Computed values

Task: estimate the DFT (PBEsol) result for Zn2SeTe (space group R3m).
Answer: V/N 25.2 Å^3/atom